{"compound": "α-cristobalite SiO2(101) with 4.9 single silanols per nm²", "system": "reaction O-SiMe(OMe)2* + O3 → O-Si(OMe)2(OOOMe)* (oxidant's insertion; following O-H* + SiMe(OMe)3 → O-SiMe(OMe)2* + MeOH; the grafted Si is bonded to one O of the surface), 1.63 nm² cell", "method": "transition-state theory on rev-vdW-DF2//r2SCAN+rVV10", "remark": "not checked against measurements; a spin crossing wasn't calculated; one determinant describes ozone poorly; other bonds change too", "log10 of the rate of crossing the barrier in s⁻¹ (from the gas at 1 Torr, per free site, 100 °C)": -9.3, "log10 of the rate of crossing the barrier in s⁻¹ (from the gas at 1 Torr, per free site, 200 °C)": -7.0, "log10 of the rate of crossing the barrier in s⁻¹ (from the gas at 1 Torr, per free site, 300 °C)": -5.5, "log10 of the rate of crossing the barrier in s⁻¹ (from the gas at 1 Torr, per free site, 400 °C)": -4.4, "log10 of the rate constant of crossing the barrier in s⁻¹ (from the adsorbed state, 100 °C)": -1.8, "log10 of the rate constant of crossing the barrier in s⁻¹ (from the adsorbed state, 200 °C)": 1.0}
{"compound": "amorphous Si3N4 with 4.3 NH2 and 4.3 NH per nm²", "system": "etch step (*N)2SiF2 + HF(g) → (*N)SiF3 + *NH (HF breaking the Si-N back bond; once the site has reacted with 1 HF), at the Si that starts bonded to F at 1.59, F at 1.60, N at 1.72 and N at 1.73 Å, whose 1.72 Å bond breaks, 1.16 nm² cell", "method": "transition-state theory on HSE06-D3(BJ)//r2SCAN+rVV10", "remark": "r2SCAN+rVV10 missed its lab check on barriers; its edge-sharing tetrahedra may be unusually reactive; one patch of a glass that a learned potential made; one site of one small amorphous model; the surface is metastable, as it has a lower form", "log10 of the rate of crossing the barrier in s⁻¹ (from the gas at 1 Torr, per free site, 250 °C)": -4.0, "log10 of the rate of crossing the barrier in s⁻¹ (from the gas at 1 Torr, per free site, 600 °C)": -1.4, "log10 of the rate constant of crossing the barrier in s⁻¹ (from the adsorbed state, 25 °C)": -11.0, "log10 of the rate constant of crossing the barrier in s⁻¹ (from the adsorbed state, 250 °C)": -0.9, "log10 of the rate constant of crossing the barrier in s⁻¹ (from the adsorbed state, 600 °C)": 4.5}